Calculations on the formation of rearranged SiF2(O2CH)⁻ and neutral F by DEA to SiF3(O2CH) in the gas phase with ωB97M-V//ωB97X-D3(BJ) (remark: not checked against measurements) yield a thermochemical threshold at 0 K of 4.17 eV.

With PBEsol, we obtain for Cl migration by the interstitial mechanism in anatase TiO2 (I41/amd) (path: the lowest for long-range travel within one plane, charge +1) (remark: not checked against measurements) a migration barrier of 0.96 eV.

With r2SCAN+rVV10, we obtain for Gd-doped monoclinic Hf0.5Zr0.5O2 (P21/c) with Gd on 6.25% of cation sites and charge-compensating vacancies on 1.56% of O sites (coherent with the (001) plane of the polar phase at +3% biaxial strain, in its own most stable orientation, one SQS supercell (Hf15Zr15Gd2O63)) (remark: not checked against measurements) a ΔE relative to the polar Pca2_1 film of -89.0 meV per formula unit.

With rev-vdW-DF2//r2SCAN+rVV10, we obtain for the reaction O-InMe2* + H2O + H2O → O-InMe(OH)* + CH4 + H2O (co-reactant's ligand exchange; following O-H* + InMe3 → O-InMe2* + CH4; the grafted In is bonded to one O and one OH of the surface) on α-cristobalite SiO2(101) with 4.9 single silanols per nm² (1.63 nm² cell) (remark: r2SCAN+rVV10 missed its lab check on barriers) a surface reaction barrier from the adsorbed reactant, E_act of 1.11 eV, a relative energy of the transition state (zero = separated reactants) of -0.11 eV, a reverse activation barrier measured from the adsorbed final state of 1.72 eV and an overall reaction barrier, maximum energy rise from any state to a subsequent state, including product desorption of 1.12 eV.

With r2SCAN+rVV10, we obtain for a slab of Pca2_1 Hf0.5Zr0.5O2(001) in contact on both sides with the Si face of short-circuited CoSi2(001) electrodes (8 cation planes across the film, ordered alloy configuration, misfit taken up by straining the fluorite-type CoSi2, abrupt single-domain approximation, P measured from cubic fluorite) (remark: not checked against measurements) a minimum principal strain of the electrode matched to the film (tensile positive) of -5.1 % and a higher principal misfit strain in the electrode fitted to the film (+ tensile, − compressive) of -1.2 %.

Calculations on the aqueous cleavage of the B-O bond of B(OH)2-OB(OH)2 (a cluster model of B2O3) by HF2⁻ (3 further explicit waters, etchant at 1 mol/L, associative path) with r2SCAN-D4/SMD//B3LYP-D4 (remark: this method missed its lab check) yield a complexation free energy at 25 °C (reactant complex minus separated reactants) of 0.5 kJ/mol, a Gibbs free energy difference ΔG at 25 °C of transition state 1 (B-F formation accompanied by H transfer) with respect to the sum of the isolated reactants of 34.7 kJ/mol, a ΔGIM relative to the sum of the isolated reactants (adduct intermediate, T = 25 °C) of 4.9 kJ/mol, a ΔG‡ of the second TS (B–O scission with H transfer, 25 °C) measured from the separated reactants of 31.5 kJ/mol and a ΔG(separated reactants → product complex) at 25 °C of -12.0 kJ/mol.

Calculations on a Zn atom (bonded to 4 O; to 5 O without the defect; 2.07 Å from the defect) at an O vacancy (charge 0; the missing O was bonded to 1 In, 1 Ga and 2 Zn; nearest metals Zn at 2.1 Å, Ga at 2.2 Å, In at 2.3 Å, Zn at 2.4 Å and Zn at 3.0 Å) in a-InGaZnO4 at a low density of 4.75 g/cm³ with HSE06 on r2SCAN geometries (remark: such values missed their lab check; a learned potential made the glass) yield a ⁶⁷Zn quadrupolar coupling constant C_Q of -20.0 MHz.

Calculations on the etch step (*N)(*O)2Si(NH2) + HF(g) + H2O(g) → (*N)(*O)2SiF + H2O(g) + NH3(g) (HF replacing NH2, with H2O as the proton's relay) on amorphous Si2N2O surface with 1.7 NH2/nm², 3.4 OH/nm² and 3.4 NH/nm² (reacting Si: initial d(Si-O) = 1.63, 1.64 Å, d(Si-N) = 1.71, 1.72 Å, 1.71 Å bond broken, 1.18 nm² supercell) with r2SCAN+rVV10 (remark: its edge-sharing tetrahedra may be unusually reactive; one patch of a glass that a learned potential made; one site of one small amorphous model; the surface is metastable, as it has a lower form) yield a change in zero-point energy from isolated reactants to isolated products of 0.05 eV.

With B2GP-PLYP-D3(BJ)//ωB97X-D3(BJ), we obtain for the gas-phase reaction e + Mg(SiH3)Cl → SiH3⁺ + MgCl + 2e (remark: not checked against measurements) a thermochemical threshold at 0 K of 10.48 eV.

With r2SCAN on r2SCAN+rVV10 geometries, we obtain for a surface Mo atom (bonded to 10 Mo, and to In of the adsorbate; level with the adsorbate-free surface's top heavy atom; one of 4 alike) beside reacted InMe3 (split into CH3In (on Mo) and 2 × CH3 (on Mo)) on bare Mo(110) (coverage 0.89 per nm²) (remark: other products may be lower) a ground-state Bader charge of Mo of -0.07 e, a Bader charge on core-ionised Mo, counting the hole's positive charge of -0.53 e and an initial-state ΔBE(Mo 3d5/2) range across like atoms (max − min) of 0.22 eV.

Calculations on Pca2_1 ZrO2:(La,Y) with 6.25% La and 6.25% Y on the cation sublattice and 3.12% charge-compensating V_O on the O sublattice (zero stress, one Zr28La2Y2O62 special quasirandom structure (SQS)) with r2SCAN+rVV10 (remark: the polar phase is strongly distorted) yield a mean Bader net atomic charge on lanthanum of 2.15 e, a mean Bader net atomic charge on zirconium of 2.68 e, a mean Bader net atomic charge on yttrium of 2.25 e and a mean Bader net atomic charge on oxygen of -1.35 e.

Calculations on Si2H6 adsorbate on a bare germanium (100) substrate, p(2×2) buckled-dimer surface (coverage 0.78 per nm², reacted: split into 2 × SiH3 (on Ge), 1 Si-Si bond opened) with RPBE-D3//r2SCAN+rVV10 (remark: the same calculation in r2SCAN+rVV10 missed its lab check; other products may be lower) yield a reactive chemisorption energy, gas-phase reference (negative = exothermic) of -1.52 eV.

With PBEsol, we obtain for substitutional Cl on the P site in zincblende aluminum phosphide (No. 216) (charge state +2) a Cl-Al bond length (4 nearest Al atoms) of 2.64 Å and a force constant k of the Cl–Al stretch (4 nearest Al atoms) of -0.3 eV/Å².

Calculations on AlEt3 adsorbed on amorphous Al2O3 with 7.2 OH per nm² (molecularly adsorbed at 0.90 per nm²) with RPBE-D3//r2SCAN+rVV10 (remark: not checked against measurements; one small patch, and a learned potential made the glass; counts from the monomer, though the vapour can be largely dimers; the surface is metastable, as it has a lower form) yield a binding energy to the surface (negative if bound) of -1.81 eV.

With DD-RSH-CAM, we obtain for Co on Si's site in zinc-blende GeSi (F-43m) (remark: may be too deep; less sure for a partly filled d or f shell; a charge may not be stable; this method missed its lab check) a (1−/2−) CTL above the VBM of 0.73 eV and a (1−/2−) CTL below the CBM of 0.27 eV.

Calculations on free-standing 1T-SnS2 monolayer with Te at the S site with r2SCAN+rVV10 (remark: such values missed their lab check) yield a (2+/0) CTL above the VBM of -0.04 eV, a (2+/0) CTL below the CBM of 1.99 eV and a Fermi-level position of the +2/0 charge-state transition, with the vacuum level as zero of -7.15 eV.

With rev-vdW-DF2//r2SCAN+rVV10, we obtain for tricarbonyl(trimethylenemethane)ruthenium adsorbed on a full inhibitor layer of (dimethylamino)trimethylsilane (bound by SiMe3(NMe2) + H* → SiC3H9* + C2H7N; 2.0 per nm²) on β-Si3N4(0001) with 6.0 OH and 6.0 NH per nm² (1.50 nm² cell) (remark: not checked against measurements; the slab has a lower form) an adsorption energy for molecular (undissociated) adsorption, negative if favorable of -0.36 eV.

With ωB97M-V//ωB97X-D3(BJ), we obtain for gaseous In(SH) (name: (sulfanyl)indium) a weight of S-centered 3p orbitals in the vertical-ionization hole orbital of 51 %, a weight of In-centered 5s orbitals in the vertical-ionization hole orbital of 30 %, a weight of In-centered 5p orbitals in the vertical-ionization hole orbital of 14 %, a fraction of the vertically ionized orbital outside the occupied free-atom shells of 4 % and a r_rms (ionized orbital, vertical ionization) of 2.1 Å.

Calculations on an H atom (neighbours In at 1.87 Å (which has 5 O), In at 2.03 Å (5 O); nearest O at 2.55 and 2.76 Å) at interstitial H (charge -1; as H on metal; nearest metals In at 1.9 Å, In at 2.0 Å, In at 2.8 Å, In at 3.1 Å and In at 3.4 Å) in non-crystalline In–Ga–Zn oxide with [In]:[Ga]:[Zn] = 2:2:1 with HSE06 on r2SCAN geometries (remark: such values missed their lab check, which had only other elements; a learned potential made the glass; usually not the lowest form at this charge) yield a ²H quadrupole coupling constant C_Q of 0.059 MHz and an electric-field-gradient (EFG) asymmetry η of 0.11.

Calculations on a neutral Na atom interacting with a neutral Bi atom in vacuum (lowest-lying state found, unrestricted orbitals) with scalar-relativistic LDA (remark: unlike r2SCAN's) yield a net unpaired electron count at an internuclear distance of 1.6 Å of 0.00.

Calculations on the oxidative addition reaction CuCl + HI → CuHClI in the gas phase with ωB97M-V//ωB97X-D3(BJ) (remark: this method missed its lab check on transition metals' reaction enthalpies; a species has a lower, rearranged form; a species is a high-lying triplet, not what would really form) yield a 298 K reaction enthalpy of 115.7 kJ/mol, a Gibbs free energy change for the reaction at 100 °C and 1 bar of 155.6 kJ/mol, a Gibbs free energy change for the reaction at 200 °C and 1 bar of 166.3 kJ/mol, a Gibbs free energy change for the reaction at 300 °C and 1 bar of 176.9 kJ/mol and a Gibbs free energy change for the reaction at 400 °C and 1 bar of 187.4 kJ/mol.

Calculations on the gas-phase dissociative electron attachment e⁻ + MgMe(OH) → MgMe⁻ + OH with B2GP-PLYP-D3(BJ)//ωB97X-D3(BJ) (remark: not checked against measurements) yield a thermochemical threshold at 0 K of 3.93 eV.

Calculations on a substitutional nitrogen impurity (N_O) in amorphous In-Ga-Zn-O of composition In:Ga:Zn = 1:4:1 (in place of an O atom that had three Ga nearest neighbors at 1.88, 1.89 and 2.00 Å) with r²SCAN (remark: a learned potential made the glass; not checked against measurements, and a related check on crystals missed; a single hole may be bound too weakly; one site in one model; may include the glass's own relaxation) yield a (0/1−) CTL below the CBM of 1.23 eV and a (0/1−) CTL above the VBM of 0.66 eV.

With B3LYP-D4/C-PCM with no outer waters, we obtain for aqueous [Ta(C4H3O6)(OH)3]⁻ (distorted octahedral, singlet, ligand bound by 1 alcohol O and 2 carboxyl O, protonated at alcohol O; ligand, in any protonation state: L-tartrate) an O–H bond length for the most positively charged H of 0.969 Å, a ZPVE of 310.1 kJ/mol and a number of atoms coordinated to Ta of 6.

Calculations on Cu impurity in Ta4N5 (tantalum nitride) (No. 87) (rich limits from the elemental reference phases or the onset of spontaneous vacancy formation, neglecting secondary compound phases) with RPBE on r2SCAN geometries (remark: not checked against measurements; this route is in doubt) yield a Ta-rich equilibrium activation enthalpy of interstitial diffusion, with its most stable site as the zero of energy of 5.11 eV and a N-rich equilibrium activation enthalpy of interstitial diffusion, with its most stable site as the zero of energy of 5.24 eV.

Calculations on the Si adatom on Si-terminated fluorite CoSi2(311) (ideal surface with the energetically preferred termination) with PBEsol + transition-state theory with r2SCAN vibrations (remark: the same calculation in r2SCAN missed its lab check on pure metals' adatoms; the vibrations may not be converged with the k-points; this ideal face wouldn't be stable in equilibrium) yield a log₁₀(D∥ / cm² s⁻¹) of the defect at 300 °C, parallel to [0-11] of -8.2.

Calculations on gaseous (SiMe2O)3 (name: hexamethylcyclotrisiloxane) with binary-encounter-Bethe (BEB) theory on Hartree-Fock orbitals with an ωB97M-V threshold (remark: not checked against measurements) yield a Maxwellian electron-impact ionization rate coefficient at Te = 2 eV of 3.3e-16 m³/s, a Maxwellian electron-impact ionization rate coefficient at Te = 3 eV of 3.4e-15 m³/s, a Maxwellian electron-impact ionization rate coefficient at Te = 5 eV of 2.8e-14 m³/s and a Maxwellian electron-impact ionization rate coefficient at Te = 10 eV of 1.7e-13 m³/s.

With r²SCAN, we obtain for the Σ99 (771)[1-10] symmetric tilt grain boundary in fcc Cu (remark: not checked against measurements) a work of separation of 2.98 J/m2.

With HSE06 on r2SCAN geometries, we obtain for an O atom (bonded to 1 In and 3 Zn; 3.93 Å from the defect) at an O vacancy (charge +2; the missing O was bonded to 3 In and 2 Zn; nearest metals Zn at 2.2 Å, In at 2.4 Å, In at 2.4 Å, Zn at 2.4 Å and In at 2.6 Å) in amorphous InZnO_x (In/Zn = 1/2) (remark: such values missed their lab check; a learned potential made the glass) a ¹⁷O C_Q of 2.26 MHz.

With r²SCAN, we obtain for interstitial hydrogen in amorphous indium gallium zinc oxide (In:Ga:Zn = 1:1:4) (q = -1, hydroxyl site: O coordinated by Zn (2.04 Å), Zn (2.16 Å), Zn (2.19 Å), next O 2.78 Å away from H) (remark: a learned potential made the glass; this method's wavenumbers just missed their lab check) an O-H stretching mode frequency (harmonic) of 3760 cm⁻¹, an O–H distance of 0.964 Å and a Bader charge of H of 0.54 e.

With r²SCAN, we obtain for heavily Ge-doped GaN (P6₃mc) at a doping level of 6.1×10²⁰ cm⁻³ (1.39% of Ga replaced) (periodically repeated neutral dopants, lattice constants fixed at the undoped r2SCAN values, no SOC) (remark: not checked against measurements) a root-mean-square matrix element for electron scattering by dopants, multiplied by the cell volume, at wavevector transfer 0.40 Å⁻¹ and 0.65 eV from the band edge of 100 eV Å³.

With PBE0-D3(BJ)//ωB97X-D3(BJ), we obtain for the gas-phase dissociative ionization e⁻ + IrCp(CO)(SMe2) → IrCp(CO) + Me2S⁺ + 2 e⁻ (remark: not checked against measurements; a ground state's spin is unsure) a thermochemical threshold at 0 K of 10.65 eV.